We ran DFT-r2SCAN on Li₅Mg₅Ga₂ (space group No. 12) and found that its shear modulus is 24 GPa and its Young's modulus is 58 GPa.